An O atom (bonded to 1 In, 1 Ga and 1 Zn; 3.78 Å from the defect) at interstitial H (charge +1; as a hydroxyl; nearest metals Zn at 2.7 Å, Zn at 2.7 Å, Zn at 2.7 Å, Zn at 3.5 Å and In at 3.8 Å) in low-density a-InGaZnO4 (ρ = 5.24 g/cm³) was studied in LAK on r2SCAN geometries (remark: such values missed their lab check; a learned potential made the glass), where its ¹⁷O quadrupolar coupling constant C_Q equals 4.39 MHz.

An O atom (bonded to 4 In; 3.37 Å from the defect) at an O vacancy (charge +2; the missing O was bonded to 4 In; nearest metals In at 2.4 Å, Ga at 2.4 Å, In at 2.6 Å, In at 2.7 Å and In at 2.7 Å) in amorphous In-Ga-Zn-O (In:Ga:Zn = 3:1:1) was studied in r²SCAN (remark: such values missed their lab check; a learned potential made the glass; the structure isn't a minimum in HSE06), where its ¹⁷O quadrupolar coupling constant C_Q equals -2.69 MHz and its η (EFG) equals 0.38.

An O atom (bonded to 1 In and 2 Ga; 3.88 Å from the defect) at an O vacancy (charge +2; the missing O was bonded to 3 In and 1 Ga; nearest metals Ga at 2.1 Å, In at 2.2 Å, In at 2.6 Å, In at 2.6 Å and Ga at 3.3 Å) in amorphous indium gallium oxide with an atomic In:Ga ratio of 2:1 was studied in r²SCAN (remark: such values missed their lab check; a learned potential made the glass), where its ¹⁷O quadrupolar coupling constant C_Q equals 4.13 MHz and its η (EFG) equals 0.62.